When InGaZnO4 (R3m) with Ge on 25% of the Zn sites (3.1×10²¹ cm⁻³) (crystal with Ga and Zn in separate layers, periodic array of neutral dopants, at the undoped r2SCAN lattice, no spin-orbit coupling) is calculated with HSE06 on r2SCAN geometries (remark: not checked against measurements), the number of free electrons per dopant is 2 and the calculated band gap of the undoped host is 2.996 eV.